| Compound | Symmetry | Theory | Remark | Energy relative to the composition-weighted average of Ti2Co2Cu and Nb2Co2Cu in their P4/mbm forms [meV atom⁻¹] |
|---|---|---|---|---|
| TiNb3Co4Cu2 | Amm2 | HSE06 | doubtful: the cell and its end members may not have kept one structure | 12.71 |
| orthorhombic TiNbCo2Cu | Pmc21 | HSEsol | doubtful: the cell and its end members may not have kept one structure | 8.639 |